First-principles data

In4BAs3Sb2 (Cm), +2% isotropic strain within the (001) plane; PET-MAD-S 1.6 (machine-learned potential); average volume per atom 27.8 Å³ per atom
AuRhO2 (R-3m), +5.4% shear strain between [1-100] and [0001]; DFT-r2SCAN (remark: doubtful: two programs disagree under PBEsol); absorption index k at 193 nm 1.235
Mg3Pd4Ga2 (P-3m1); DFT-r2SCAN; average volume per atom 15.4 Å³ per atom
MnSb4Se7 (C2/m), collinear up-up-down state; sX-LDA; magnetic moment per atom 0.14 Bohr magnetons per atom
VTaS4 (P2/c); DFT-PBEsol (remark: doubtful: the cells may be in different spin or electronic states, so their differences needn't come from the stated change); near-Fermi-level density of states (DOS, window half-width ≈ 0.4 eV) 0.618 states/eV per atom
Ti6Al2O (Fm-3m), constrained to the Ti6In2O lattice; MS-B86bl; calculated band-gap energy 0.00 eV
LaNiGe (P6_3/mmc); MACE-MPA-0 (machine-learned potential); bulk modulus K 74 GPa
Al7InP8 (P-3m1); DFT-HSE06; calculated band-gap energy 0.00 eV